First-principles data

We ran r²SCAN on nickel titanium trioxide [#155] (R32 ordering, 88% unlike pairs) (remark: not the ground state; doubtful) and found that its mean electron mass is 4.98 m_e.

We ran EAM (force field) on Ag7Al3 [C2/m] and found that its volume is 16.8 Å³/atom.

When Al4Ga3InAs8 [#5] (under 1.5 GPa) is calculated with GGA-PBEsol, the hole mass (harmonic mean over directions) is 0.161 m_e.

When TaW5Nb [Fmm2] is calculated with GAM, the density of states within about 0.2 eV of the Fermi level is 0.434 states/eV per atom.

We ran HSE06+D3 on Ge2S3H2 [#148] (under 3 GPa) and found that its volume is 18.1 Å³/atom.

We ran HSE on MoAgPt [Cmmm] and found that its energy of formation is 0.15 eV/atom.

When Sn2Pd2Y [#139] is calculated with HSE, the density of states within about 0.2 eV of the Fermi level is 0.396 states/eV per atom.

We ran GGA-PBEsol on Ag10AuPt [#8] (+0.8% axial strain in the [010] direction) and found that its volume is 16.5 Å³/atom.